CsRbK2OI2 (I4mm); SevenNet-l3i5 (machine-learned potential) (remark: without LO-TO splitting); ω_max(Γ) 241 cm-1
ordered Rb0.5K0.5F (Fm-3m); revPBE0; theoretical band gap Eg 8.89 eV
lithium metastannate (Cmmm); GGA-PBEsol; theoretical band gap Eg 2.31 eV
D019 Mn3Ge, -1.5% [0001] uniaxial strain; PBEsol+DMFT; long-time d-shell moment in the paramagnet (maximum over sites) 3.037 Bohr magnetons; maximum short-time (τ = 0) d-shell moment 3.335 Bohr magnetons
LaRuCuB2 (I-4m2); GGA-PBEsol (remark: without LO-TO splitting); ω_max(Γ) 524 cm-1
NiAgIn4 (P4/mmm), P = 1.5 GPa; HISS; volume 21.1 Å^3/atom
MgLaCu2Zn2 (P-3m1), with the lattice vectors of MgLaAu2Zn2; rSCAN; density of states within about 0.2 eV of the Fermi energy 0.683 states/eV per atom
Ni2AuSn2 (P3m1), P = 12 GPa; mBEEF; volume 15.4 Å^3/atom
BaCuAs2 (Cmcm); r2SCAN meta-GGA (remark: without LO-TO splitting); ω_max(Γ) 193 cm-1
TiRuCu (I4mm); optB88-vdW; density of states within about 0.2 eV of the Fermi energy 0.927 states/eV per atom; Fermi-surface average of vF 2.363 10⁵ m/s
Ag3TaSe2Te2 (Cmm2); r2SCAN meta-GGA; volume 31.7 Å^3/atom
Al5N2As3 (Cm); AM05; theoretical band gap Eg 0.00 eV
LaCd2SnGe (I4mm); r²SCAN+SOC; formation energy from the elements -0.42 eV/atom
ordered MgS0.5Se0.5 (R-3m); G0W0+BSE; index of refraction n at a wavelength of 589 nm accounting for electron-hole attraction 2.565
SrNiTeO6 (P312), (0001) plane strained biaxially by +2.4%; r2SCAN meta-GGA; lattice parameter a 5.132 Å; cell parameter along the c axis 5.339 Å; density 5.044 g cm⁻³; mean nearest-neighbor separation 1.972 Å; shortest Sr nearest-neighbour distance 2.535 Å; maximum first-shell Sr–neighbour separation r_max 2.535 Å
carborundum (Cmmm), (001) plane strained biaxially by -0.8%; HSE06+D3(BJ); strain energy per atom 1.852 meV/atom; direction-averaged in-plane stress σip (positive for tension) -2.727 GPa
Li2TeI4Br2 (C2); rVV10 (remark: doubtful); effective mass of electrons 0.36 m_0
NaZnSeH (R-3m), (11-20) plane strained biaxially by +0.75%; PET-OMAD-S (machine-learned potential); strain energy per atom 0.392 meV/atom; direction-averaged in-plane stress σip (positive for tension) 0.455 GPa
CSe2 (C2221); r²SCAN+D3(BJ); volume 20.5 Å^3/atom
Au2In (I4/mmm); MACE-MPA-0 (machine-learned potential); lowest Γ-point phonon frequency excluding acoustic modes (imaginary reported as negative) 68.00 cm-1
CrFePt2 (I-4m2); GGA-PBEsol; volume 13.5 Å^3/atom
Ta2NbWRu2 (Cmmm), -1.5% uniaxial strain along [001]; PET-OMAD-S (machine-learned potential); lowest Γ-point phonon frequency excluding acoustic modes (imaginary reported as negative) 106.8 cm-1
MoIr7 (Fm-3m); HSE06 hybrid DFT; formation energy from the elements -0.14 eV/atom
HgZn3Te4 (R3m); r2SCAN meta-GGA (remark: without LO-TO splitting); ω_max(Γ) 191 cm-1
beta-trisilicon tetranitride; TPSSh; theoretical band gap Eg 5.31 eV [experiment: Si3N4 (amorphous): band gap = 5.0 eV (298 K)]
Ra2SrHf2O7 (I4/mmm); MS2; theoretical Eg^dir 4.060 eV
2H-ScCuO2, uniaxial [1-100] strain of -3%, laterally clamped; r2SCAN meta-GGA; mean nearest-neighbor separation 1.880 Å; shortest O nearest-neighbour distance 1.813 Å; maximum first-shell O–neighbour separation r_max 1.813 Å
PbMgC2O6 (R-3); PET-OMat-S (machine-learned potential); G_VRH 33.44 GPa; modulus of elasticity (Hill average) 88.14 GPa; elastic stiffness c11 170.7 GPa; elastic stiffness c12 65.79 GPa; elastic stiffness c13 54.48 GPa; elastic stiffness c33 85.19 GPa
ordered AgGaS1.5Te0.5 (C2), (010) plane strained biaxially by +1.5%; GGA-PBEsol (remark: without LO-TO splitting); ω_max(Γ) 331 cm-1
Mg6Ir2Cu (P-3m1); PET-OMAD-S (machine-learned potential); G_VRH 33.21 GPa; modulus of elasticity (Hill average) 88.12 GPa; elastic stiffness c11 163.2 GPa; elastic stiffness c12 66.84 GPa; elastic stiffness c13 36.09 GPa; elastic stiffness c33 161.0 GPa
ordered Rb0.5Na0.5MgP (P4mm); SG4; lowest Γ-point phonon frequency excluding acoustic modes (imaginary reported as negative) 85.76 cm-1
cubic magnesium dioxide, -1.5% [001] uniaxial strain; WC (remark: without LO-TO splitting); ω_max(Γ) 894 cm-1